DFT results

1. HCoO2 in No. 31, using the HFeO2 cell parameters: PBEsol theoretical band gap 0.5 eV
2. SiO2 in No. 9, at 2 gigapascals: RPBE electron effective mass m* 1.82 m0 [lab value: SiO2 (amorphous): electron mass = 0.5 m_e (film, tunnelling effective mass, thermally grown thin oxide, Fowler-Nordheim tunnelling)]